Calculations on a bilayer of GaSe-type Ga2SSe (S-Ga-Ga-Se from the bottom) on GaS sliding from AbbA BaaB to AbbA CbbC stacking (sites lettered from the bottom, anions in capitals, strained to a common lattice) with rev-vdW-DF2 (remark: not checked against measurements; sensitive to the choice of valence shells) yield an interlayer binding energy (in AbbA CbbC stacking) of 15.68 meV/Å², a sliding energy barrier out of the AbbA CbbC stacking of 15.04 meV per unit cell, a sliding barrier per area (out of AbbA CbbC stacking) of 1.308 meV/Å², a sliding barrier per unit cell out of AbbA BaaB stacking of 12.85 meV per unit cell and a peak interlayer shear stress (out of AbbA CbbC stacking) of 318 MPa.
With rev-vdW-DF2, we obtain for a bilayer of PtSSe (S-Pt-Se from the bottom) on GaS sliding from AbbA BcA to AbbA CaB stacking (atomic planes listed from the bottom, A/B/C for anions, layers strained to share one in-plane unit cell) (remark: not checked against measurements; sensitive to the choice of valence shells) an interlayer binding energy (in AbbA BcA stacking) of 18.08 meV/Å², a ΔE_slide from AbbA BcA stacking of 21.41 meV per unit cell, a sliding barrier per area (out of AbbA BcA stacking) of 1.893 meV/Å², a sliding barrier out of AbbA CaB stacking of 16.79 meV per unit cell and a peak interlayer shear stress (out of AbbA BcA stacking) of 453 MPa.